CuLa2Se4Tl (Cmcm) by r²SCAN+rVV10 -> formation energy -1.6 eV/atom
Mg3PbPd4 (Im-3m) by DFT-r2SCAN -> solar absorptance αs (flat surface) 27 %, localised surface plasmon Q factor (−ε1/ε2) for 633 nm light 1.46, reflectance (633 nm) 73 %, visible light transmission (VLT) at 10 nm film thickness 49 %, reflectivity difference ΔR between polarisations at λ = 633 nm 0 points
Hf3Zr3NiTe2 (P-62m) by DFT-r2SCAN -> ρ(300 K) for 8 nm × 8 nm wire from r2SCAN 17.7 μΩ cm
CSbTi2 (P6_3/mmc) by DFT-r2SCAN -> magnetic moment 0.0 Bohr magnetons per atom